## amorphous In-Ga oxide (In:Ga = 2:1), In atom (bonded to 6 O; 2.32 Å from the defect) at interstitial H (charge +1; as a hydroxyl; nearest metals In at 2.3 Å, In at 2.6 Å, In at 2.7 Å, In at 2.7 Å and Ga at 3.0 Å)
r2SCAN results
remark: such values missed their lab check, which had only other elements; a learned potential made the glass
C_Q(¹¹⁵In): -252 MHz
electric field gradient asymmetry parameter: 0.55

## amorphous In-Zn oxide (In:Zn = 5:1), In atom (bonded to 5 O; 2.65 Å from the defect) at interstitial H (charge +1; as a hydroxyl; nearest metals Zn at 2.4 Å, In at 2.6 Å, In at 2.7 Å, In at 2.8 Å and Zn at 2.8 Å)
r2SCAN results
remark: such values missed their lab check, which had only other elements; a learned potential made the glass
C_Q(¹¹⁵In): -147 MHz
electric field gradient asymmetry parameter: 0.48

## amorphous InGaO_x (In/Ga = 3/1), In atom (bonded to 6 O at 2.08 to 2.60 Å), melt-quench model no. 5, without defects
r2SCAN results
remark: such values missed their lab check, which had only other elements; a learned potential made the glass
C_Q(¹¹⁵In): -216 MHz
electric field gradient asymmetry parameter: 0.28

## amorphous oxide with a metal composition of In:Ga:Zn = 3:2:1, In atom (bonded to 6 O at 2.13 to 2.40 Å), melt-quench model no. 7, without defects
HSE06 on r²SCAN geometries results
remark: such values missed their lab check, which had only other elements; a learned potential made the glass
C_Q(¹¹⁵In): 126 MHz

## amorphous InZnO_x (In/Zn = 2/1), In atom (bonded to 5 O at 2.06 to 2.30 Å), melt-quench model no. 8, without defects
HSE06 on r²SCAN geometries results
remark: such values missed their lab check, which had only other elements; a learned potential made the glass
C_Q(¹¹⁵In): -139 MHz

## amorphous In-Ga-Zn oxide (In:Ga:Zn = 2:3:1), In atom (bonded to 5 O at 2.06 to 2.18 Å), defect-free, quenched sample 7
HSE06 on r²SCAN geometries results
remark: such values missed their lab check, which had only other elements; a learned potential made the glass
C_Q(¹¹⁵In): 114 MHz